First-principles data

At the r2SCAN+rVV10 level, Ga2AuAgTe4 in I-4, tetragonal shows an average QTAIM atomic volume of Ag of 24.7 Å³, an average QTAIM atomic volume of Au of 29.1 Å³, an average QTAIM atomic volume of Ga of 18.3 Å³ and an average QTAIM atomic volume of Te of 37.0 Å³.

According to r2SCAN+U, MnYbO4 in I41/amd, tetragonal has a number of electrons in occupied 2p states per O atom of 4.8 and an occupied O 2p band centre relative to EF of -3.41 eV.

At the r2SCAN meta-GGA level, Cu3Sc3Ge2Si in P-62m, hexagonal shows an absorption cross section per unit volume of a small sphere in water from 400 to 700 nm of 13 μm²/μm³ and an absorption cross section per unit volume of a small sphere in water from 700 to 1350 nm of 4.5 μm²/μm³.

At the r2SCAN meta-GGA level, 4H-BaRhO3 in P63/mmc shows a mean Bader effective charge QB of Ba of 1.63 e, a mean Bader effective charge QB of Rh of 1.57 e and a mean Bader effective charge QB of O of -1.07 e.

According to r2SCAN+U, SrCa3Mn2O8 in P4mm has a calculated direct band gap of 1.34 eV.

At the HSE06 hybrid DFT level, C7H6ClNO2 in P-1, triclinic shows a calculated direct band gap of 4.62 eV and a calculated electronic band gap Eg with SOC included of 4.62 eV.

According to r2SCAN meta-GGA, Ag3PtMg6 in P21/m, monoclinic has a shortest Mg–Pt bond length of 2.66 angstrom, a shortest Mg–Ag bond length of 2.76 angstrom and a minimum Mg–Mg interatomic distance of 2.88 angstrom.

According to r2SCAN+rVV10, Sn2CuMgAs4 in I-4, tetragonal has a V/N of 25.4 Å^3/atom.

At the r2SCAN+U level, PuNpKBr6 in P-31c, trigonal shows a Br quadrupolar coupling magnitude of 56.4 MHz and a max. NQR freq. (Br) of 28.7 MHz.

At the r2SCAN meta-GGA level, AlZr2Sc3 in Cmmm, orthorhombic shows a magnetic moment on the zirconium atom of 0.07 μ_B.

At the r2SCAN meta-GGA level, Sn4Cu2EuSr in Amm2, orthorhombic shows a Eu quadrupolar coupling magnitude of 87.2 MHz and a max. NQR freq. (Eu) of 24.0 MHz.

According to r2SCAN meta-GGA, ordered Hf0.5Zr2.5Si2 in P4/m, tetragonal has an imaginary part of the interband dielectric function at 0.5 eV of 59, an imaginary part of the interband dielectric function at 0.75 eV of 36, an imaginary part of the interband dielectric function at 1 eV of 24, an imaginary part of the interband dielectric function at 1.25 eV of 19, an imaginary part of the interband dielectric function at 1.5 eV of 20 and an imaginary part of the interband dielectric function at 2 eV of 19.

According to r2SCAN meta-GGA, HfNb5Mo6 in Immm has a mean Bader effective charge QB of Hf of 1.09 e, a mean Bader effective charge QB of Nb of 0.55 e and a mean Bader effective charge QB of Mo of -0.64 e.

At the r2SCAN meta-GGA level, ZnIrFe in Imm2, orthorhombic shows a density of states at the Fermi level with spin-orbit coupling of 0.61 per eV per atom and an E_coh with spin-orbit coupling of 4.29 eV per atom.

At the r2SCAN meta-GGA level, Ga3Cr4Ti2C3 in C2/c, monoclinic shows a zz component of the Ti electric-field-gradient tensor in its principal axis system of -0.28 ×10²¹ V/m², an EFG asymmetry parameter η at the Ti site of 0.43, a Ti quadrupolar coupling magnitude of 1.66 MHz and a max. NQR freq. (Ti) of 0.350 MHz.

At the r2SCAN meta-GGA level, BaPd(IO3)4 in P1 shows a C11 of 32.8 GPa, a C12 of 7.2 GPa, a C13 of 12.5 GPa, a C22 of 60.9 GPa, a C23 of 7.9 GPa and a C33 of 67.8 GPa.